DFT results

DFT (r2SCAN) run on AgNi₂Sc₅ (I4/mcm) finished: nearest neighbours (Ni–Ni) = 2.65 Å, nearest neighbours (Sc–Ni) = 2.66 Å, nearest neighbours (Sc–Ag) = 2.99 Å
r2SCAN+rVV10 run on As₃Cd₂PSn₂ (C2) finished: distance to the next valence band = 0.05 eV